First-principles data

DFT (r2SCAN) run on Th₁₆As₂O₂₉ (space group I4̄2m) finished: formation energy = -3.85 eV per atom
r²SCAN+rVV10 run on NbSiAs₂Te (space group P3m1) finished: formation energy = -0.33 eV per atom
r²SCAN+rVV10 run on Li2PdCl6 (space group C2/m) finished: formation energy = -1.31 eV per atom
DFT (r2SCAN) run on LuIrSi₃ (space group I4mm) finished: formation energy = -0.73 eV per atom
r²SCAN+rVV10 run on PbFCl-type LaSeF (space group P4/nmm) finished: formation energy = -3.38 eV per atom
HSE06+D3 run on AlOBr (space group Pmmn) finished: formation energy = -2.29 eV per atom
DFT (r2SCAN) run on Ag₁₁Sb (space group R3̄m) finished: formation energy = 0.02 eV per atom
r²SCAN+rVV10 run on CsSiN₂H (space group Immm) finished: formation energy = -0.82 eV per atom
r²SCAN+rVV10 run on TlPbI₃ (space group Cmcm) finished: formation energy = -0.73 eV per atom
DFT (r2SCAN) run on HfTeS (space group Pnma) finished: formation energy = -1.40 eV per atom
DFT (PBEsol) run on TiTcAl₂ (space group P4/mmm) finished: formation energy = -0.39 eV per atom
DFT (r2SCAN) run on TlAsSe2 (space group P21) finished: formation energy = -0.29 eV per atom